With HSE06 on r2SCAN+rVV10 geometries, we obtain for a free-standing (011) film of 8 cation layers cut from polar orthorhombic (Pca21) HfO2 (polar axis c, at +1.5% biaxial strain, with 1 × (OH⁻ added on the positive face and H⁺ added on the negative face) per 38 Å² cell) (remark: this method missed its lab check; sensitive to the arrangement of H; the k-mesh can miss a band edge) an ionisation potential from the bulk valence band maximum at the positively polarised face of 8.38 eV and a bulk-referenced ionization potential of the negatively polarized surface of 6.63 eV.